- L12 YAl3 (Pm-3m): LDA (VWN) density of electronic states g(E) within roughly 0.2 eV on either side of the Fermi level 0.298 states/eV per atom
- Mg4Bi2Se (P4/mmm, no. 123): LDA density of electronic states g(E) within roughly 0.2 eV on either side of the Fermi level 0.372 states/eV per atom
- Nb2TaRu3 (P4/mmm, no. 123): r2SCAN density of electronic states g(E) within roughly 0.2 eV on either side of the Fermi level 0.989 states/eV per atom
- 1T-platinum ditelluride: LDA density of electronic states g(E) within roughly 0.2 eV on either side of the Fermi level 0.429 states/eV per atom
- CuCo7 (P4/mmm): r2SCAN density of electronic states g(E) within roughly 0.2 eV on either side of the Fermi level 0.682 states/eV per atom, spin polarization ratio near the Fermi energy -63.12 %, largest local spin magnetic moment μ_spin 1.884 Bohr magnetons
- TaNbN2 (P-6m2, no. 187), biaxially strained by +3.6% in the (10-10) plane, cell otherwise fixed: PBEsol+SOC density of electronic states g(E) within roughly 0.2 eV on either side of the Fermi level 0.203 states/eV per atom, Fermi-surface average of vF 3.855 10⁵ m/s
- Ba2AuSbS4 (Pmmm, no. 47), at a pressure of 1.5 GPa: r²SCAN+D3(BJ) (remark: doubtful) density of electronic states g(E) within roughly 0.2 eV on either side of the Fermi level 0.281 states/eV per atom
- ZrVSe2Te2 (Pm, no. 6), shear strain of +4.5% between the [010] and [001] directions: LDA density of electronic states g(E) within roughly 0.2 eV on either side of the Fermi level 0.578 states/eV per atom, spin polarization ratio near the Fermi energy 57.88 %, largest local spin magnetic moment μ_spin 1.542 Bohr magnetons
- copper indium oxide (P3m1, no. 156), at a pressure of 4 GPa: r2SCAN density of electronic states g(E) within roughly 0.2 eV on either side of the Fermi level 0.412 states/eV per atom, Fermi-surface average of vF 1.936 10⁵ m/s
- hexagonal Co2Ge (P63/mmc): PBE density of electronic states g(E) within roughly 0.2 eV on either side of the Fermi level 1.024 states/eV per atom
- Hf5Nb3 (Pm, no. 6): PBEsol density of electronic states g(E) within roughly 0.2 eV on either side of the Fermi level 1.131 states/eV per atom
- Sn (Pm-3m): WC density of electronic states g(E) within roughly 0.2 eV on either side of the Fermi level 0.599 states/eV per atom, Fermi-surface average of vF 13.26 10⁵ m/s, Voigt–Reuss–Hill shear modulus 14.19 GPa, Young's modulus E in the Hill approximation 39.21 GPa, single-crystal elastic constant C11 127.0 GPa, single-crystal elastic constant C12 19.64 GPa [experiment: Sn (I41/amd): shear modulus = 18.4 GPa (cast); Sn (β (tetragonal), I41/amd): Young's modulus = 44 GPa]
- monoclinic Bi2Pd, relaxed from P-1: r²SCAN+D3(BJ) density of electronic states g(E) within roughly 0.2 eV on either side of the Fermi level 0.354 states/eV per atom, total energy with respect to the C2/m structure -0.16 meV per atom
- yttrium tritelluride (Cmcm, no. 63), shear strain of +4.5% between the [010] and [001] directions: vdW-DF-C09 density of electronic states g(E) within roughly 0.2 eV on either side of the Fermi level 0.245 states/eV per atom
- W5Mo3 (P2), at 4 GPa: PBE density of electronic states g(E) within roughly 0.2 eV on either side of the Fermi level 0.504 states/eV per atom
- TiAg3 (Pm-3m): PBEsol (remark: doubtful) density of electronic states g(E) within roughly 0.2 eV on either side of the Fermi level 1.379 states/eV per atom, single-crystal elastic constant C11 119.7 GPa, single-crystal elastic constant C12 110.0 GPa, largest local spin magnetic moment μ_spin 1.288 Bohr magnetons, Hill-averaged Poisson ratio 0.417
- hafnium mononitride (P63/mmc, no. 194): LDA density of electronic states g(E) within roughly 0.2 eV on either side of the Fermi level 0.257 states/eV per atom, Fermi-surface average of vF 5.027 10⁵ m/s
- Cu2PF (R-3m, no. 166), at a pressure of 4 GPa: PBEsol density of electronic states g(E) within roughly 0.2 eV on either side of the Fermi level 0.302 states/eV per atom, Fermi-surface average of vF 6.252 10⁵ m/s
- Ag2CuSn (Pmn21, no. 31): revPBE density of electronic states g(E) within roughly 0.2 eV on either side of the Fermi level 0.255 states/eV per atom
- ZrScInC (P-6m2, no. 187): LAK density of electronic states g(E) within roughly 0.2 eV on either side of the Fermi level 0.524 states/eV per atom
- ReRu (P3m1, no. 156): RPBE density of electronic states g(E) within roughly 0.2 eV on either side of the Fermi level 0.755 states/eV per atom
- yttrium (Fm-3m, no. 225), at a pressure of 6 GPa: PBE density of electronic states g(E) within roughly 0.2 eV on either side of the Fermi level 1.338 states/eV per atom, enthalpy relative to hcp 9.790 meV per atom
- HfTiSe4 (Cmmm, no. 65), uniaxial [100] strain of +1.5%: PBEsol density of electronic states g(E) within roughly 0.2 eV on either side of the Fermi level 0.148 states/eV per atom, E(ε) − E(0) 2.266 meV per atom, uniaxial stress (tension positive) 2.137 GPa
- MnPtTe2 (Pmma, no. 51): vdW-DF-cx density of electronic states g(E) within roughly 0.2 eV on either side of the Fermi level 0.681 states/eV per atom, spin polarization ratio near the Fermi energy -15.68 %, largest local spin magnetic moment μ_spin 3.170 Bohr magnetons